First-principles data

According to PET-OMAD-S (machine-learned potential), tetragonal SrYGa (space group I4/mmm, #139) has a lowest ω_opt(Γ) (< 0 if imaginary) of 60.30 cm^-1.
According to HISS, tetragonal LaHfRh2 (space group P4/mmm, #123) has a lowest ω_opt(Γ) (< 0 if imaginary) of 61.23 cm^-1.
According to GGA-PBEsol, orthorhombic TiTaRu2 (space group Cmcm, #63) has a lowest ω_opt(Γ) (< 0 if imaginary) of 103.6 cm^-1, an electron-phonon coupling constant λ of 0.840 and an electronic MFP λe (T = 300 K) of 3.795 nm.
At the GGA-PBEsol level, orthorhombic Cr2InB2 (space group Cmmm, #65) (+4.5% uniaxial strain along [010], other dimensions held) shows a lowest ω_opt(Γ) (< 0 if imaginary) of 91.91 cm^-1.
At the r²SCAN level, tetragonal BaAuP (space group I4_1md, #109) shows a lowest ω_opt(Γ) (< 0 if imaginary) of 51.27 cm^-1.
At the GGA-PBEsol level, KLiTe (space group P4/nmm) shows a lowest ω_opt(Γ) (< 0 if imaginary) of 67.24 cm^-1.
At the r²SCAN level, rhombohedral TlGaPAs (space group R3m, #160) shows a lowest ω_opt(Γ) (< 0 if imaginary) of 29.73 cm^-1.
According to GGA-PBEsol, tetragonal YScIn2N4 (space group P4/mmm, #123) (+2.4% biaxial strain in the (001) plane) (remark: doubtful) has a lowest ω_opt(Γ) (< 0 if imaginary) of -168.1 cm^-1.
At the LDA level, tetragonal ZrPt2Ni (space group P4/mmm, #123) shows a lowest ω_opt(Γ) (< 0 if imaginary) of 105.7 cm^-1.
At the LDA level, chalcopyrite CuTlTe2 shows a lowest ω_opt(Γ) (< 0 if imaginary) of 38.38 cm^-1.
According to BEEF-vdW, 3R-CuGaO2 has a lowest ω_opt(Γ) (< 0 if imaginary) of 125.9 cm^-1.
According to GGA-PBEsol, monoclinic Na2HgSiS2Se2 (space group C2, #5) has a lowest ω_opt(Γ) (< 0 if imaginary) of 47.34 cm^-1, an average high-frequency dielectric constant of 6.450 and a zero-frequency electronic refractive index (directional average) of 2.540.
At the HSE level, Ba2LaBiO6 (space group C2/m) (-3% uniaxial strain along [010]) shows a lowest ω_opt(Γ) (< 0 if imaginary) of 30.41 cm^-1.
At the HSE level, ZrGeO4 (space group I41/a) (+0.75% biaxial strain in the (001) plane) shows a lowest ω_opt(Γ) (< 0 if imaginary) of 171.5 cm^-1.
According to HSE, tetragonal Ag2CuZn (space group P4mm, #99) has a lowest ω_opt(Γ) (< 0 if imaginary) of 96.43 cm^-1.
According to SevenNet-0 (machine-learned potential), Heusler TiCo2Al (space group Fm-3m) (+2.4% biaxial strain in the (001) plane) has a lowest ω_opt(Γ) (< 0 if imaginary) of 105.2 cm^-1.